{"compound": "tetragonal SrTiO3", "space_group": "I4/mcm", "system": "Mo on Ti's site, net spin 0 μB at charge +2 and 1 μB at charge +1", "method": "HISS + one-dimensional multiphonon theory with HSE06 coupling", "remark": "the carrier changes its orbital on the way; depends on the cell's size; may include a distortion of the host itself; depends on where the coupling is taken; such values missed their lab check badly, and real capture can be far faster", "direct nonradiative multiphonon hole capture cross section at room temperature, initial charge state +1 [cm²]": 4.3e-22}